Calculated properties

Within r²SCAN-D4//ωB97X-D3(BJ), the gas-phase dissociative electron attachment e⁻ + SnH3(SMe) → SnH3⁻ + SMe (remark: not checked against measurements) is found to have a 0 K thermochemical threshold energy of 0.92 eV.

Within HSE06 on r²SCAN geometries, an O atom (bonded to 1 In and 3 Zn; 3.49 Å from the defect) (the lower in coupling of 2 such) at an O vacancy holding one H (charge -1; as H on metal; the missing O was bonded to 2 In and 2 Zn; nearest metals Zn at 1.8 Å, In at 2.0 Å, Zn at 2.3 Å, In at 2.7 Å and In at 3.7 Å) in amorphous In-Ga-Zn oxide (In:Ga:Zn = 5:1:6) (remark: such values missed their lab check; a learned potential made the glass; it may ionize in a larger cell; metals trap two of the electrons, and in HSE06 such forms are almost never as stable as charge +1) is found to have a ¹⁷O C_Q of 1.45 MHz.

Within DLPNO-CCSD(T)/CBS//B3LYP-D4 plus ωB97M-V/SMD solvation with no outer waters and a literature proton hydration energy, the formation of [Si(C4H3O6)(OH)3]²⁻(aq) and H⁺(aq) from [Si(C4H4O6)(OH)3]⁻(aq) (ligand, in any protonation state: L-tartrate) (remark: the same calculation in ωB97M-V/SMD missed its lab check; the method's mean absolute error on like measurements is 4.4 log units) is found to have an acid ionization constant (pK_a) at 25 °C of 5.2.

Within B3LYP-D4/C-PCM with no outer waters, [Ti(OH)3(H2O)3] (solvent: water) (octahedral, doublet) is found to have a min. bond length (Ti-OH) of 1.934 Å, a d_max(Ti–OH) of 1.956 Å, a min. Ti–water bond length of 2.189 Å and a greatest titanium–oxygen bond length to an aqua ligand of 2.383 Å.

the reaction PtBr(CO)2(g) → PtBr(CO)(g) + CO(g) was studied in CCSD(T)//ωB97X-D3(BJ) (remark: not checked against measurements), where its 0 K bond dissociation energy equals 1.01 eV.

The reaction [C6H17N2Si]* + Ru(tmm)(CO)3 → [C6H17N2Si]Ru(tmm)(CO)2* + CO (Ru(tmm)(CO)3 = tricarbonyl(trimethylenemethane)ruthenium) at a full inhibitor layer of bis(dimethylamino)dimethylsilane (bound by SiMe2(NMe2)2 → SiC6H17N2* + ½ H2; 1.9 per nm²) on bare Ru(0001) slab (1.57 nm² cell) was studied in optB88-vdW//r²SCAN+rVV10 (remark: not checked against measurements; an unconfirmed saddle), where its transition-state level, with the zero of energy at the separated reactants equals 1.26 eV and its activation energy Ea referenced to the adsorbed state equals 1.89 eV.

InAs (F-43m) with C replacing 3.12% of the As atoms (5.6×10²⁰ cm⁻³) (periodic array of neutral dopants, at the undoped r2SCAN+rVV10 lattice, no spin-orbit coupling) was studied in TASK on r²SCAN geometries (remark: not checked against measurements), where its EV(doped) − EV(undoped) with the host cores aligned equals 0.032 eV, its Bloch spectral weight of the VB edge equals 98 %, its carbon character of the valence band edge equals 2.1 %, its CBM shift upon doping, with host-core alignment equals -0.078 eV, its conduction-band-edge spectral weight after doping equals 96 % and its C character at the bottom of the conduction band equals 2.7 %.

Within HSE06 on r²SCAN geometries, an O atom (bonded to 2 Ga and 1 Zn at 1.85 to 2.00 Å) in amorphous In-Ga-Zn-O (In:Ga:Zn = 1:3:2) (defect-free, quenched sample 7) (remark: such values missed their lab check; a learned potential made the glass) is found to have a ¹⁷O C_Q of 6.26 MHz.

Within r²SCAN+rVV10 on rescaled PBEsol geometries, the B step (close-packed, with a triangular microfacet) on the (111) surface of Ir [Fm-3m] (unreconstructed, one layer high) (remark: not checked against measurements; not resolved from the numerical error) is found to have a step-step interaction coefficient A (energy per unit length A/w², terrace width w) of 453 meV Å.

perovskite CaTiO3 with 6 Ti replaced by Sn in a supercell of 8 formula units (one quasi-random cell, stress-free, space group P21, pseudocubic axes a ≤ b ≤ c) was studied in PBEsol on r²SCAN+rVV10 geometries (remark: this method missed its lab check), where its optical dielectric constant along the a axis equals 4.59, its bb component of the electronic dielectric tensor equals 4.67 and its c-axis electronic dielectric constant equals 4.64.

An Al atom (bonded to 4 O at 1.80 to 1.96 Å and 2 Mo at 2.70 to 2.78 Å; 1.6 Å from the defect's centre; 2.4 Å into the amorphous Al2O3 from the electrode's outer plane) at an O vacancy (1.2 Å outside the electrode's outer plane) in a stack of amorphous Al2O3 between Mo(110) electrodes with 6.2 more O per nm² was studied in r²SCAN ΔSCF (remark: atoms' shifts narrowly missed their lab check; one small model of the interface; the stack has a lower, rebuilt form; the frozen core made Al's shifts 12% off in test molecules), where its Al 2p CLS vs. the same atom with the defect absent equals -0.75 eV.

An O atom (neighbours Zn at 1.99 Å (which has 4 O), In at 2.13 Å (5 O), In at 2.19 Å (7 O), In at 2.37 Å (5 O); 2.57 Å from the defect) at an O vacancy holding two H (charge 0; as two H on metals; the missing O was bonded to 4 In; nearest metals In at 2.1 Å, In at 2.2 Å, In at 2.7 Å, In at 3.0 Å and In at 3.5 Å) in amorphous In-Zn oxide (In:Zn = 2:1) was studied in LAK on r²SCAN geometries (remark: such values missed their lab check; a learned potential made the glass; the structure isn't a minimum in HSE06), where its ¹⁷O C_Q equals -1.67 MHz and its quadrupolar asymmetry parameter ηQ equals 0.24.

the gas-phase electron–GaH2(NH2) collision process yielding the GaH(NH2)⁺ fragment ion, a neutral H atom and 2 free electrons was studied in PBE0-D3(BJ)//ωB97X-D3(BJ) (remark: not checked against measurements), where its 0 K thermochemical threshold energy equals 10.15 eV.

the gas-phase ion-pair formation e⁻ + Ru(CO)3(py) → Ru(CO)3⁻ + pyridine⁺ + e⁻ (py: pyridine) was studied in ωB97M-V//ωB97X-D3(BJ) (remark: not checked against measurements), where its 0 K thermochemical threshold energy equals 9.07 eV.

the reaction NbCp(CO)2* → NbCp(CO)* + CO* on Si-terminated NbSi2(10-12) was studied in rev-vdW-DF2 (remark: this method missed its lab check; the surface itself rearranges), where its activation energy from the adsorbed reactant equals 0.34 eV.

A B atom (bonded to 4 H and B, and to Ti of the surface) of intact adsorbed B2H6 on clean C54 TiSi2(001) surface (coverage 0.64 per nm²) was studied in r²SCAN on r²SCAN+rVV10 geometries (remark: the thin slab distorts; the surface is metastable, as it has a lower form; at best metastable, as a reacted form is lower), where its ground-state Bader charge of B equals 1.71 e, its Bader charge on core-ionised B, counting the hole's positive charge equals -0.39 e and its change in adsorbate Bader electron population from the ground state to the core-hole state (overestimates electron transfer) equals 0.92.

An O atom (neighbours Ga at 1.90 Å (which has 4 O), In at 2.11 Å (5 O), In at 2.25 Å (6 O), In at 2.33 Å (6 O)) in amorphous indium-gallium oxide (3:1 In:Ga) (defect-free, quenched sample 3) was studied in r²SCAN ΔSCF (remark: not checked against measurements; a learned potential made the glass), where its O 1s core-level binding energy shift relative to the O average in the defect-free film equals 0.49 eV.

the loss of F⁻ from WF2(OH) on gas-phase electron attachment to leave neutral WF(OH) was studied in CCSD(T)//ωB97X-D3(BJ) (remark: not checked against measurements; a ground state's spin is unsure), where its 0 K thermochemical threshold energy equals 1.92 eV.

Mo [Im-3m, #229] was studied in DFT-PBEsol (remark: not checked against measurements), where its squared Drude plasma energy equals 78.0 eV².

Within rev-vdW-DF2, an adlayer of NH on Pt(111) (1.29 nm² cell) is found to have an eΦ at an adsorbate coverage of 0.8 per nm² of 5.62 eV, a Δq_Bader per adsorbate (mean, negative for electron gain) at 0.8 nm⁻² of -0.41 e, an eΦ at an adsorbate coverage of 2.3 per nm² of 4.95 eV, a Δq_Bader per adsorbate (mean, negative for electron gain) at 2.3 nm⁻² of -0.42 e, an eΦ at an adsorbate coverage of 4.7 per nm² of 4.06 eV and a Δq_Bader per adsorbate (mean, negative for electron gain) at 4.7 nm⁻² of -0.45 e.

Within ωB97M(2)//PBE0-D3(BJ), the gas-phase reaction MnCl3 → MnCl2 + Cl is found to have a bond-breaking enthalpy at 298 K of 171.8 kJ mol⁻¹.

Within r²SCAN with HSE06 band edges, Cu on Si's site in alpha-quartz SiO2 [P3221] (remark: less sure for a partly filled d or f shell; the carriers may be the host's own; a charge may not be stable; the host's gap may be too narrow; this method missed its lab check) is found to have a (0/+1) defect level above the top of the valence band of 0.82 eV and a (0/+1) defect level below the bottom of the conduction band of 6.98 eV.

The added Co atom (originally bonded to 4 Cl) carrying 1 Me2amd (the surface has 1 Cl fewer; Me2amd = N,N'-dimethylacetamidinate) on CoCl2(10-14) surface with one added formula unit of CoCl2 (1.49 nm² cell) was studied in r²SCAN+rVV10 (remark: another spin state is close in energy), where its atomic charge of Co from Bader analysis equals 1.16 e, its total Bader charge on the ligands equals -0.40 e, its outward displacement of the Co atom equals 0.44 Å, its shortest bond length between the Co atom and the surface equals 2.21 Å and its remaining surface coordination of the Co atom, ligands excluded equals 2.

CCHC(O)CHC_ads on rhodium (211) was studied in rev-vdW-DF2 (remark: this method missed its lab check), where its ΔEf (vs. CH4(g), H2O(g), H2(g)) equals 5.28 eV.

An O atom (bonded to 1 In and 2 Ga; 3.92 Å from the defect) at interstitial H (charge -1; as a hydroxyl; nearest metals In at 2.7 Å, In at 2.8 Å, In at 2.8 Å, Ga at 2.8 Å and Ga at 2.9 Å) in amorphous InGaZnO4 of low density (4.75 g/cm³) was studied in HSE06 on r²SCAN geometries (remark: such values missed their lab check; a learned potential made the glass; it may ionize in a larger cell; metals trap two of the electrons, and in HSE06 such forms are almost never as stable as charge +1; includes a lasting rearrangement of the glass), where its ¹⁷O C_Q equals 5.30 MHz.

A Ru atom (bonded to 8 C) of intact adsorbed RuCpEt(CO)2 on amorphous Al2O3 with 7.2 OH groups/nm² (coverage 0.90 per nm²) was studied in r²SCAN ΔSCF on r²SCAN+rVV10 geometries (remark: not checked against measurements; one small patch, and a learned potential made the glass; the surface is metastable, as it has a lower form; less sure for a transition metal in a compound), where its core-level Ru 3d5/2 binding-energy shift (relative to Ru bonded to 8 C in gaseous RuCpEt(CO)2) equals -0.03 eV, its initial-state part of the Ru 3d5/2 shift (relative to Ru bonded to 8 C in gaseous RuCpEt(CO)2) equals 0.76 eV and its final-state (screening) part of the Ru 3d5/2 shift (relative to Ru bonded to 8 C in gaseous RuCpEt(CO)2) equals -0.79 eV.

Within harmonic transition-state theory on optB88-vdW//rev-vdW-DF2, the surface reaction HfNCl2_ads → HfCl2_ads + N_ads on HfN(100) terminated by both Hf and N atoms (remark: the same calculation in rev-vdW-DF2 missed its lab check on barriers; the program warned about an electronic state) is found to have a log10 kf(200 °C) in s⁻¹ of -19.1, a log10 kf(300 °C) in s⁻¹ of -13.6, a log10 kf(400 °C) in s⁻¹ of -9.6 and a log10 of the reverse rate constant in s⁻¹ at 300 °C, per site at unit coverages of 6.4.

Within B2GP-PLYP-D3(BJ)//ωB97X-D3(BJ), the gas-phase dissociative ionization e⁻ + Si(OEt)3 → Si(OEt)2⁺ + OEt + 2 e⁻ (remark: not checked against measurements; a structure keeps a stray imaginary mode) is found to have a 0 K thermochemical threshold energy of 11.07 eV.

the gas-phase reaction NbF5(py) → NbF5 + pyridine (py: pyridine) was studied in CCSD(T)//PBE0-D3(BJ) (remark: not checked against measurements), where its bond-breaking enthalpy at 298 K equals 134.7 kJ mol⁻¹.

Within ωB97X-D3(BJ), the activated complex through which Si2H6 oxidatively adds to Rh(CH2CHCH2)(CO) in the gas phase to yield Rh(CH2CHCH2)(SiH3)2(CO) (singlet path) is found to have a breaking Si–Si bond length of 2.51 Å, a MBO of the breaking Si–Si bond of 0.62, a Rh-Si distance (shorter forming bond) of 2.31 Å, a Rh-Si Mayer bond order (shorter forming bond) of 0.62, a Rh-Si distance (longer forming bond) of 2.44 Å and a Rh-Si Mayer bond order (longer forming bond) of 0.58.

the Tc + Tl system (two neutral atoms in free space) (lowest electronic state found, head-on collision, by centre-of-mass energy) was studied in scalar-relativistic LDA (remark: not checked against measurements), where its turning-point distance for a collision energy of 300 eV equals 0.985 Å, its turning-point distance for a collision energy of 1000 eV equals 0.743 Å and its turning-point distance for a collision energy of 3000 eV equals 0.544 Å.

Within hybrid DFT (HSE06), (O2)_i in amorphous In–Ga–Zn–O (In:Ga:Zn = 3:2:1) (at a site beside a void where it rests at charge 0 as a triplet O2 molecule, with O bonded to no metal, and O bonded to no metal) (remark: a learned potential made the glass; not checked against measurements, and a related check on crystals missed; one site in one model) is found to have a (−2/0) defect level below the bottom of the conduction band of 0.26 eV, a (−1/0) defect level below the bottom of the conduction band of 0.59 eV and a (−2/−1) defect level below the bottom of the conduction band of -0.06 eV.